Simulation summary

| Formula | System | Theory | Remark | Result |
|---|---|---|---|---|
| elementary step CCN* + * → C2* + N* on Ir(211) | - | rev-vdW-DF2 | this method missed its lab check | activation energy (Ea) relative to the adsorbed reactant state 1.49 eV |
| the reaction HCOOH* → HCOO* + H* on Mo(110) | - | RPBE//rev-vdW-DF2 | - | activation energy (Ea) relative to the adsorbed reactant state 0.60 eV; transition-state energy relative to the gas-phase reactant -0.07 eV |
| the reaction AlHI* → AlH* + I* on Al/Rh-terminated RhAl(110) | - | RPBE//rev-vdW-DF2 | a bond is so stretched that an adsorbate may be little more than its pieces | activation energy (Ea) relative to the adsorbed reactant state 0.79 eV |
| CO(ads) → C(ads) + O(ads) on Rh(111) covered with 4.0 C atoms nm⁻² | 1.01 nm² surface supercell | rev-vdW-DF2 | this method missed its lab check on clean surfaces' barriers; the layer rearranges into a higher form than its reference, and a lower one may exist | activation energy (Ea) relative to the adsorbed reactant state 3.30 eV; reverse activation energy relative to the separately adsorbed products 1.62 eV; transition-state energy relative to the gas-phase reactant 1.44 eV; coverage-induced shift of the transition-state energy from its clean-surface value, both relative to the gas phase 0.74 eV |
| the reaction Mo((CH3)3CN)2* → Mo(CH3C(CH2)(CH3)N)((CH3)3CN)* + H* on Mo/N-terminated β-Mo2N(001) | - | r²SCAN+rVV10//rev-vdW-DF2 | the same calculation in rev-vdW-DF2 missed its lab check; the program warned about an electronic state | activation energy (Ea) relative to the adsorbed reactant state 0.93 eV |
| cyclo[CH₂CHCHCHCHCH](ad) → C₆H₆(ad) + H(ad) on ruthenium (101̄5) | - | rev-vdW-DF2 | this method missed its lab check | activation energy (Ea) relative to the adsorbed reactant state 0.32 eV |
| the reaction Ta(CH3)2Cl* → Ta(CH3)Cl* + CH3* on N-terminated ε-TaN(10-11) | - | optB88-vdW//rev-vdW-DF2 | the same calculation in rev-vdW-DF2 missed its lab check | activation energy (Ea) relative to the adsorbed reactant state 0.22 eV |
| SiH₃I* → SiH₂I* + H* on Co/Si-terminated CoSi(100) | - | optB88-vdW//rev-vdW-DF2 | the same calculation in rev-vdW-DF2 missed its lab check; it probably has a faster way to split | activation energy (Ea) relative to the adsorbed reactant state 0.33 eV; transition-state energy relative to the gas-phase reactant -1.63 eV |
| the reaction Ti(CH3NCH2)* → Ti* + CH3NCH2* on N/Ti-terminated TiN(100) | - | RPBE//rev-vdW-DF2 | - | activation energy (Ea) relative to the adsorbed reactant state 2.02 eV |
| Cl transfer from adsorbed SiBr₂Cl to the Si/Ti-terminated C54-TiSi₂(131) surface (unit cell with a < b < c) to give SiBr₂* and Cl* | - | optB88-vdW//rev-vdW-DF2 | the same calculation in rev-vdW-DF2 missed its lab check; a reactant or product has no intact minimum; further bonds break past the saddle | activation energy (Ea) relative to the adsorbed reactant state 0.10 eV |
| reaction Pt(MeCp)* → Pt(cyclo[C(CH2)CHCHCHCH])* + H* on Si-terminated PtSi(011) (axes b < a < c) | - | rev-vdW-DF2 | this method missed its lab check | activation energy (Ea) relative to the adsorbed reactant state 0.59 eV |
| the reaction SiClN(CH3)2* → SiN(CH3)2* + Cl* on Mo/Si-terminated tetragonal MoSi2(110) | - | rev-vdW-DF2 | this method missed its lab check | activation energy (Ea) relative to the adsorbed reactant state 0.37 eV |
| Al(CH₃CH(CH₂)CH₃)2(acac)* → Al(CH₃CH(CH₂)CH₃)2* + acac* on the Al/Ni-terminated NiAl(110) surface | acac: acetylacetonate | optB88-vdW//rev-vdW-DF2 | the same calculation in rev-vdW-DF2 missed its lab check; only an estimate, as no saddle converged | activation energy (Ea) relative to the adsorbed reactant state 1.01 eV; transition-state energy relative to the gas-phase reactant -0.31 eV |
| loss of one F atom from adsorbed SiHF to the surface, forming SiH* and F*, on Si-terminated NbSi₂(101̄2) | - | optB88-vdW//rev-vdW-DF2 | the same calculation in rev-vdW-DF2 missed its lab check; the surface itself rearranges | activation energy (Ea) relative to the adsorbed reactant state 0.67 eV |
| splitting of CoH(PF₃)* into CoH* and PF₃* on the CoSi₂(111) surface with silicon as the outermost layer | - | optB88-vdW//rev-vdW-DF2 | the same calculation in rev-vdW-DF2 missed its lab check; the barrier may be too low, as DFT didn't follow the whole path | activation energy (Ea) relative to the adsorbed reactant state 1.44 eV |
| dissociation step *CHCHO → *HCO + *CH on the (110) facet of W | - | RPBE//rev-vdW-DF2 | - | activation energy (Ea) relative to the adsorbed reactant state 0.62 eV |
| SiN(a) → N(a) + Si(a) on the Mo₃Si(110) surface terminated by Si | - | optB88-vdW//rev-vdW-DF2 | the same calculation in rev-vdW-DF2 missed its lab check | activation energy (Ea) relative to the adsorbed reactant state 0.83 eV |
| the reaction SiI3N(C(CH3)(NCH3))(CH3)* → SiI2N(C(CH3)(NCH3))(CH3)* + I* on Si-terminated NiSi2(111) | - | optB88-vdW//rev-vdW-DF2 | the same calculation in rev-vdW-DF2 missed its lab check; a lower, chelated state may have been missed; the top lies below the separated reactants or products | activation energy (Ea) relative to the adsorbed reactant state -0.01 eV |
| splitting of SiClOCH₃* into CH₃O* and SiCl* on the TaSi₂(101̄2) surface with silicon as the outermost layer | - | RPBE//rev-vdW-DF2 | - | activation energy (Ea) relative to the adsorbed reactant state 0.01 eV |
| the reaction Cu(hfac)2* → Cu(CF3C(O)CC(CF3)O)(hfac)* + H* on Cu(111) | hfac: hexafluoroacetylacetonate | r²SCAN+rVV10//rev-vdW-DF2 | the same calculation in rev-vdW-DF2 missed its lab check; the barrier may be too low, as DFT didn't follow the whole path | activation energy (Ea) relative to the adsorbed reactant state 1.09 eV; transition-state energy relative to the gas-phase reactant -0.99 eV |
| reaction Ru(CH3C(O)CC(CH3)O)(acac)(CO)2* → Ru(acac)(CO)2* + CH3C(O)CC(CH3)O* on Al-terminated RuAl(100) | acac: acetylacetonate | optB88-vdW//rev-vdW-DF2 | the same calculation in rev-vdW-DF2 missed its lab check; a bond is so stretched that an adsorbate may be little more than its pieces; the barrier may be too low, as DFT didn't follow the whole path | activation energy (Ea) relative to the adsorbed reactant state 0.49 eV |
| reaction Ir(Me-amd)(CO)2* → Ir(CO)2* + Me-amd* on Al/Ir-terminated IrAl(110) | Me-amd: N,N'-dimethylacetamidinate | rev-vdW-DF2 | this method missed its lab check | activation energy (Ea) relative to the adsorbed reactant state 0.19 eV; transition-state energy relative to the gas-phase reactant -2.85 eV |
| loss of one I atom from adsorbed TaI₄ to the surface, forming TaI₃* and I*, on Al-terminated Al₃Ta(110) | - | optB88-vdW//rev-vdW-DF2 | the same calculation in rev-vdW-DF2 missed its lab check | activation energy (Ea) relative to the adsorbed reactant state 0.13 eV |
| Ir(CO)(ads) → Ir(ads) + CO(ads) on IrSi(011) (Si termination, axis order b < a < c) | - | rev-vdW-DF2 | this method missed its lab check | activation energy (Ea) relative to the adsorbed reactant state 1.49 eV |